Cl-exchanged Ge(111):H (one H per top Ge atom) with 0.8 H per nm² converted to Cl (1.25 nm² cell) was studied in r²SCAN+rVV10 (remark: from a provisional projection), where its initial-state average ICOHP of the back bonds to Ge left unbroken, for surface Ge that gains 1 added Cl neighbours equals -5.29 eV and its average back-bond ICOHP to Ge after surface modification (unbroken bonds, surface Ge with 1 added Cl) equals -5.29 eV.